Simulation summary

According to PBEsol on HSE06 geometries, Cu_Ga in GaN (charge 0, spin 1, about Cs symmetry, nucleus: Ga with 4 N at 1.94 to 1.96 Å, 3.19 Å from the atom with the most spin, mean of 2 alike) has a quadrupole coupling eQVzz/h of ⁶⁹Ga of 5.72 MHz and a net spin on the atom (in its Voronoi cell) of 0.003 electrons.